Simulation summary

formula & theory & remark & Al-C distance in the transition state (breaking bond) [Å] & magnitude of the transition state's imaginary frequency (rigid slab) [cm-1] & net Bader charge on the adsorbate in the transition state [e] & zero-point correction to the forward barrier [eV] \\
\hline
reaction Al(MeCp)* → Al* + (MeCp)* on Al-terminated D023-ZrAl3(110) & rev-vdW-DF2 & DFT didn't follow the whole path & 2.50 & 67 & -0.61 & -0.06 \\